Compound	Space group	Method	Remark	Incompressibility [GPa]
ZrTiMo2S8	Cm	GFN1-xTB (tight binding)	doubtful: it relaxed to a cell whose proportions differ from the given one's by over 8%	49
orthorhombic YInO3	Pna21, #33	MACE-MPA-0 (machine-learned potential)	-	139
rhombohedral Na2Li2CaP2	R-3m, #166	PET-MAD-S 1.6 (machine-learned potential)	-	38
trigonal CdZn5S4Te2	P3m1, #156	DFT (PBEsol)	-	62
hexagonal V4GaC2P	P-6m2, #187	PET-OMAD-S (machine-learned potential)	-	190
trigonal Sc2Cu3Zn	P-3m1, #164	DFT (PBEsol)	-	106
AgCuCo2O4	P-6m2	DFT (r2SCAN)	-	196
cubic BaSrSi	F-43m, #216	DFT-LDA	-	26